DFT results

Cd₂ZnHg₅S₆Se₂ [P1, #1] by MACE-MPA-0 (machine-learned potential) → volume 27 Å³/atom
Pd₃AgAu₄In₄ [P3m1, #156] by SevenNet-0 (machine-learned potential) → volume 19 Å³/atom